DFT results

4H-SiC(0001), with one OH on each top Si atom, ordered monolayer of the silanetriol C11H24O3Si (O-H* + R-Si(OH)3 → O-Si(OH)2R* + H2O, R = undec-10-enyl), 4.07 molecules per nm², 1 per cell
functional: rev-vdW-DF2
remark: this kind of calculation missed its lab check; on the hexagonally stacked one of this polytype's two terraces; such tilts were far too large; the silanes aren't cross-linked
angle between the chain axis and the surface normal: 42 degrees